Computed values

| Formula | Symmetry | Theory | Remark | Result | measured |
|---|---|---|---|---|---|
| Ta$_{3}$Pt | Pm-3n | HSE06 | without LO-TO splitting | highest phonon wavenumber at q = 0 (without LO–TO splitting) 272 cm-1 | - |
| SrCu$_{2}$O$_{2}$ | I4$_{1}$/amd | r2SCAN | - | length of lattice vector a 5.459 Å; unit-cell parameter c 9.795 Å; density 5.614 g/cm3; average nearest-neighbor distance ⟨d$_{NN}$⟩ 1.956 Å; smallest first-neighbour distance of oxygen 1.833 Å; longest O bond length in the first coordination shell 1.833 Å | a = 5.48 Å (single crystal, X-ray diffraction), density = 5.54 g/cm³ (single crystal, X-ray density, X-ray diffraction) |